At the rev-vdW-DF2 level, the decomposition step of surface-bound cyclic CH2CH2CH2CH2CH2CH2 to cyclic CH2CH2CH2CH2CH2CH plus adsorbed H on Mo(321) shows a breaking C-H bond distance at the TS of 1.55 Å, an imaginary frequency of the transition state (magnitude, rigid slab) of 914 cm-1, a net atomic Bader charges summed over the adsorbate in the transition state of -0.36 e and a ZPE correction to E_a,fwd of -0.20 eV.
According to CCSD(T)//PBE0-D3(BJ), the gas-phase reaction GeMe3(OSiMe3) → GeMe3 + OSiMe3 (remark: not checked against measurements) has a BDE_298 of 476.3 kJ mol⁻¹.
At the a collision-limit estimate on CCSD(T)//PBE0-D3(BJ) level, the gas-phase reaction Al(NH2)(NMe2)2 → Al(NH2)(NMe2) + NMe2 (remark: not checked against measurements) shows a maximum possible log10 k∞ at 200 °C, k∞ in s⁻¹ of -22.5, a maximum possible log10 k∞ at 300 °C, k∞ in s⁻¹ of -15.1 and a maximum possible log10 k∞ at 400 °C, k∞ in s⁻¹ of -9.9.
At the CCSD(T)//ωB97X-D3(BJ) level, the gas-phase dissociative ionization e⁻ + SnClI2 → SnI2 + Cl⁺ + 2 e⁻ (remark: not checked against measurements) shows a thermochemical reaction threshold ΔE(0 K) of 14.96 eV.
At the r2SCAN with semicore states level, an O atom (bonded to 3 In and 1 Ga at 2.00 to 2.45 Å) in a-InGaZnO (In:Ga:Zn = 3:1:2) (sample 6, generated by quenching, no defect introduced) (remark: such values missed their lab check; a learned potential made the glass) shows a C_Q(¹⁷O) of -1.96 MHz.
According to ωB97M-V//r2SCAN+rVV10, the reaction Be (adatom) + Al (top layer) → Be (top layer) + Al (adatom) (an adatom's exchange into the top layer) on bare AlN(10-10) surface (1.23 nm² supercell) (remark: not checked against measurements) has a reaction energy (negative = exothermic) of -0.74 eV.
At the harmonic transition-state theory on RPBE//rev-vdW-DF2 level, the reaction CH3C(C)C(CH2)(CH3)O* → CH3C(C)C(CH)(CH3)O* + H* on Ru(0001) shows a log10 of the forward rate coefficient in s⁻¹ at 200 °C of 7.6, a log10 of the forward rate coefficient in s⁻¹ at 300 °C of 8.5, a log10 of the forward rate coefficient in s⁻¹ at 400 °C of 9.2 and a lg(k_rev/s⁻¹) at 300 °C, site-normalised, unit coverages of 6.7.
According to PW6B95-D3(BJ)//ωB97X-D3(BJ), the reactant complex of the gas-phase ligand exchange TaI5 + AlH3 → TaHI4 + AlH2I (singlet) (remark: not checked against measurements) has an enthalpy change from the free reactants at 298 K of -46.4 kJ mol⁻¹.